## TiPdAl (P$\bar{6}$2m)
MACE-MPA-0 (machine-learned potential) results
remark: without LO-TO splitting
highest optical phonon frequency at Γ: 309 cm-1

## Ti$_2$ZrNi$_4$Sb$_4$ (I$\bar{4}$2m), +1.5% shear, axes [100] and [001]
PBEsol results
remark: without LO-TO splitting
highest optical phonon frequency at Γ: 279 cm-1

## HgNi (Pm$\bar{3}$m), in the AuNi lattice
LDA results
remark: without LO-TO splitting
highest optical phonon frequency at Γ: 235 cm-1

## SnSi4C5 (R3m)
r²SCAN results
remark: without LO-TO splitting
highest optical phonon frequency at Γ: 944 cm-1